DFT results

HSE06-D3(BJ)//r²SCAN+rVV10 predicts that the ligand transfer Cl* + CF3COOH → CF3COO* + HCl, which hands CF3COO to a top Cu atom (originally bonded to 3 Cl) on (110) surface of CuCl (1.60 nm² cell) (remark: not checked against measurements; the ligand ends on another atom; the whole slab distorted, so it may not be the real surface) has a reaction energy ΔE = E(separated products) − E(separated reactants) of 0.87 eV. r²SCAN+rVV10//rev-vdW-DF2 predicts that the reaction Rh(CH2CHCH2)3* → Rh(CH2CHCH2)2(CH2CHCH)* + H* on Al/Rh-terminated RhAl(110) (remark: this method puts whole depositions too far uphill) has an energy change of the surface reaction, each species adsorbed on its own of -1.82 eV. rev-vdW-DF2//r²SCAN+rVV10 gives the reaction C (adatom) + Si (top layer) → C (top layer) + Si (adatom) (an adatom's exchange into the top layer) on clean Si0.5Ge0.5(001)-2×1, strained to the lattice of Si (−2.0%) (2.36 nm² cell) (remark: not checked against measurements; one random arrangement of the alloy) a net energy change on reaction, ΔE of -0.39 eV. RPBE//r²SCAN+rVV10 gives the reaction BuPO3H2 → C4H10O3P* + H* (by C-H scission; BuPO3H2 = butylphosphonic acid) on bare Co(0001) surface (1.47 nm² cell) (remark: not checked against measurements) an energy change of reaction from isolated reactants to adsorbed products of 0.96 eV. RPBE//rev-vdW-DF2 predicts that CH3CCH2* → CH3CCH* + H* on the Al-terminated θ-CuAl2(001) surface (remark: not checked against measurements) has an energy change of the surface reaction, each species adsorbed on its own of 0.51 eV. optB88-vdW//rev-vdW-DF2 gives the reaction Zr(N(CH3)2)4* + H* → Zr(N(CH3)2)3* + HN(CH3)2* on Si-terminated ZrSi2(021) (axes c < a < b) (remark: this method puts whole depositions too far uphill) an energy change of the surface reaction, each species adsorbed on its own of 0.04 eV. RPBE//rev-vdW-DF2 predicts that the SiCl3I_ads → SiCl3_ads + I_ads step on the Ru/Si-terminated surface of CsCl-type RuSi(110) (remark: not checked against measurements) has an energy change of the surface reaction, each species adsorbed on its own of -1.41 eV. r²SCAN+rVV10//rev-vdW-DF2 gives conversion of surface-bound cyclo[C(C(C)(CH3))CHCHC(CH2)CHCH] to cyclo[C(C(C)(CH3))CHCHC(CH)CHCH] by O adatoms, with OH* as co-product, on Ru(10-11) (remark: not checked against measurements) an energy change of the surface reaction, each species adsorbed on its own of 0.43 eV. RPBE//rev-vdW-DF2 gives SiIOC(CH3)(CHC(CH3)(O))(ads) → acac(ads) + SiI(ads) on NiSi(111) (Ni/Si-terminated) (acac: acetylacetonate) (remark: not checked against measurements) an energy change of the surface reaction, each species adsorbed on its own of -0.80 eV. rev-vdW-DF2//r²SCAN+rVV10 predicts that the reaction O-H* + O-AlEt2* → (O)2AlEt* + C2H6 (later ligand exchange; following O-H* + AlEt3 → O-AlEt2* + C2H6; the grafted Al is bonded to one O and one OH of the surface) on amorphous InGaZnO4 surface bearing 6.9 OH groups per nm² (1.16 nm² cell) (remark: not checked against measurements; one patch of a glass that a learned potential made) has a reaction energy to infinitely separated products (best site among those sampled) of -0.65 eV. RPBE//rev-vdW-DF2 predicts that the elementary step CH3C(C)NCHCHN* → CH3CC* + NCHCHN* on NiAl(110) with mixed Al/Ni termination (remark: not checked against measurements) has an energy change of the surface reaction, each species adsorbed on its own of 0.05 eV. HSE06-D3(BJ)//r²SCAN+rVV10 with a ωB97M-V cluster correction predicts that the reaction I* + H* → HI(g) (recombinative desorption) at the two atoms of one dimer (Ge-I and Ge-H) on otherwise H-covered Si(001)-2×1 (2.36 nm² cell) (remark: not checked against measurements) has a reaction energy ΔEr to the isolated products of 2.61 eV.